First-principles data

## C-substituted GaAlAs$_{2}$ (P-4m2, 3.12% of Al atoms replaced, dopant density 3.4×10²⁰ cm⁻³), ordered-alloy model without spin-orbit coupling, periodic arrangement of neutral dopant atoms, undoped bulk r2SCAN cell dimensions
LAK on r2SCAN geometries results
remark: not checked against measurements
calculated centre of gravity of the majority-spin impurity band in the band gap above the top of the valence band: 1.21 eV
calculated in-gap impurity band minimum above the VBM (majority spin): 0.86 eV
calculated energy above E$_{v}$ of the top of the majority-spin impurity band in the band gap: 1.31 eV
electron occupancy of the in-gap impurity band in the majority-spin channel: 92 %
C character of the majority-spin in-gap impurity band: 21 %
weight on the first coordination shell of C of the majority-spin impurity band (IB) within the bandgap: 38 %

## 4H-silicon carbide, C$_{\mathrm{i}}$–Al$_{\mathrm{Si}}$ complex, 4H polytype, charge +3, Cs symmetry, local vibrational mode: the highest of 7 found about its light atoms, an asymmetric C-C-C stretch
DFT (r2SCAN) results
remark: further local modes may be missing
harmonic frequency ω: 1688 cm-1
harmonic wavenumber ν̃ with the defect's carbon-12 atom replaced by carbon-13: 1645 cm-1
ω$_{harm}$ (¹²C → ¹³C at one C 1.32 Å from defect C): 1673 cm-1

## h-boron nitride in P6$_{3}$/mmc, hexagonal, Si$_{\mathrm{B}}$–Mg$_{\mathrm{B}}$ complex, at the measured lattice, charge +1, spin 1/2, about C1 symmetry, nucleus: Mg with 4 N at 1.92 to 2.19 Å, part of the defect, 2.0 Å from the atom with the most spin
hybrid DFT (HSE06) results
remark: the isotropic part lacks core polarization
isotropic HFCC of magnesium-25: 6.90 MHz
²⁵Mg axial hyperfine parameter b (A∥ = a + 2b): -0.79 MHz

## intermediate of the gas-phase reaction Hf(CH3)2Cp2 + HOSiH2OSiH2OH → Hf(OSiH2OSiH2OH)(CH3)2Cp + CpH, singlet, whose only reacting bonds are the old H-O and the new H-C; path: direct proton transfer from the second OH; second reactant: a molecular model of a pair of neighbouring silanols; surface modeled: silica
PBE0-D3(BJ)//ωB97X-D3(BJ) results
remark: not checked against measurements
298 K enthalpy referenced to the isolated reactants: -36.4 kJ mol⁻¹

## amorphous Ga-Zn oxide (Ga:Zn = 1:2), O atom (bonded to 4 Zn at 1.93 to 2.26 Å), defect-free, quenched sample 4
HSE06 on r2SCAN geometries results
remark: such values missed their lab check; a learned potential made the glass
nuclear quadrupole coupling constant C_Q of ¹⁷O: 3.92 MHz

## rutile (titanium dioxide), V$_{\mathrm{O}}$–Mg$_{\mathrm{Ti}}$ complex, charge +1, spin 1/2, about C1 symmetry, nucleus: O with 3 Ti at 1.93 to 2.14 Å, 2.58 Å from the atom with the most spin
hybrid DFT (HSE06) results
remark: this charge is never the stable one
principal component of A(¹⁷O) with the smallest absolute value: -1.55 MHz
¹⁷O A-tensor eigenvalue of intermediate magnitude: -2.20 MHz
¹⁷O A-tensor eigenvalue of largest magnitude: -32.0 MHz
core contribution to the ¹⁷O Fermi contact term: 8.55 MHz

## bare Ru(0001) surface, band of the bend of SiH bonded to three Ru (mixed with the antisymmetric stretch of H bonded to Ru and Si; the lower in wavenumber of 2 such; 2 modes per cell) at the reacting site before the step SiH3* → SiH2* + H* (earlier: SiH4 dissociates at its bond to H), A$_{cell}$ = 1.0 nm²
rev-vdW-DF2 results
remark: such values missed their lab check in r2SCAN+rVV10; other bonds also changed, which the equation doesn't show
intensity-weighted mean harmonic frequency: 481 cm-1

## α-gallium nitride, F$_{\mathrm{i}}$–V$_{\mathrm{Ga}}$ complex, M$_{tot}$ = 2 μ_B at q = 0, M$_{tot}$ = 1 μ_B at q = -1
DD-r2SCAN + one-dimensional multiphonon theory with HSE06 coupling results
remark: the same atoms are lower as another defect; the spin is unsure; the carrier changes its orbital on the way; from an extrapolated curve; such values missed their lab check badly, and real capture can be far faster
direct multiphonon electron capture cross-section at 300 K, charge state 0: 1.7e-21 cm²

## glassy Ga$_{2}$O$_{3}$, one Ar atom, at one cell's bottleneck, in a ring of 5 Ga and 5 O atoms, centred 1.12 Å from the nearest atom of the undisturbed glass, closest contact Ar to O 2.57 Å
rev-vdW-DF2 on r2SCAN+rVV10 geometries results
remark: not checked against measurements; a learned potential made the glass; bonds of the glass change; a lower path may be missing
E$_{a}$ for permeation (highest transition state on the easiest route through the glass vs. the free gas): 4.16 eV
migration energy E$_{m}$ (deepest site to the peak of the lowest-barrier path across the glass): 2.57 eV

## single Ta adatom on 3% biaxially tensile-strained Cu(110)
DFT (PBEsol) results
remark: the same calculation in r2SCAN+rVV10 missed its lab check on metal adatoms; the adatom is metastable, as it's lower once it enters or rearranges the surface
energy of adsorption from the free atom (negative for stable adsorption): -5.991 eV

## bare (001) surface of C54-TiSi$_{2}$, C atom (in C6O5W; bonded to W, and to 2 Si and 2 Ti of the surface) of reacted W(CO)6 (split into C6O5W (on Si and Ti) and O (on Si and Ti)), adsorbed at a surface density of 0.64 × 10¹⁴ per cm²
PBEsol ΔSCF on r2SCAN+rVV10 geometries results
remark: its lab check passed, but had no case like this; the thin slab distorts; the surface is metastable, as it has a lower form; other products may be lower
C 1s binding energy (referenced to the Fermi level, calibrated to one measured line): 283.08 eV

## β-Si$_{3}$N$_{4}$(10-10) surface with 4.5 NH$_{2}$ and 4.5 NH groups per nm², O atom (in O2; bonded to O; accepting an H bond from N) of reacted O3 (split into H2NO (with NH2 from the slab, with no bond to the surface) and O2 (on Si)), adsorbed at a surface density of 0.76 × 10¹⁴ per cm²
HSE06 ΔSCF on r2SCAN+rVV10 geometries results
remark: not checked against measurements; other products may be lower; less sure, as electrons probably drifted into a level that the hole pulls down
ΔBE(O 1s) relative to the O atom bonded to 2 O atoms in O$_{3}$(g): -11.13 eV

## pristine Pt(111), surface Pt atom (bonded to 9 Pt, and to O of the adsorbate; level with the adsorbate-free surface's top heavy atom) beside intact adsorbed EtOH, adsorbed at a surface density of 0.94 × 10¹⁴ per cm²
r2SCAN+rVV10 results
shortest Pt-Pt bond distance: 2.79 Å
maximum Pt–Pt bond length: 2.83 Å
platinum–oxygen bond distance to the adsorbate: 2.28 Å

## Br/Mo(211) with 1.0 Br atoms nm⁻² adsorbed on the originally clean surface, reaction Br(g) → Br(surface), A = 0.97 nm² per surface cell
RPBE//r2SCAN+rVV10 results
remark: r2SCAN+rVV10 missed its lab check; r2SCAN+rVV10's magnetism here may be an artefact
mean energy of reaction for building up this coverage from zero: -3.77 eV

## hydroxylated m-ZrO$_{2}$(-111) (4.5 μ-OH per nm²), band of the Hf-Cl stretch of Cl bonded to Hf (mixed with the antisymmetric Zr-O stretch of O bonded to Hf and two Zr; one mode per cell) at the reacting site after the step O-H* + HfCl4 → O-HfCl3* + HCl, A$_{cell}$ = 1.3 nm²
DFT (PBEsol) results
remark: not checked against measurements; the product may have lower forms; less sure, as it couples to atoms that were held; rough, from few k-points
per-cell infrared absorption intensity summed over x and y in the surface plane: 61 km/mol

## reaction CoCp(CO)2* → CoCp(CO)* + CO* on Co/Si-terminated CoSi(100) precovered with 5.1 I per nm², lateral cell area: 1.56 nm²
rev-vdW-DF2 results
remark: this method missed its lab check on clean surfaces' barriers
barrier height from the adsorbed reactant to the transition state: 0.67 eV
energy of the activated complex relative to the reactant in the gas phase: 0.09 eV
change in transition-state energy from the clean surface, with both energies relative to the gas: 2.07 eV